r²SCAN predicts that BaMg4Zn in Pmma has a nearest neighbours (Mg–Zn) of 2.68 Å and a nearest neighbours (Ba–Zn) of 3.35 Å.